First-principles data

| compound | space group | method | ⟨dNN⟩ (Al site, 6-fold coordination) [Å] |
|---|---|---|---|
| Al1 Na2 Sc1 Te4 | P2/m, #10 | GGA-PBEsol | 2.825 |
| Al2 O7 Si2 | P21/c, #14 | r²SCAN | 2.035 |
| Al5 S6 | C2/m, #12 | r²SCAN | 2.498 |
| ordered AlSn0.5Ge0.5SbTe4 | Pm, #6 | r2SCAN+rVV10 | 2.936 |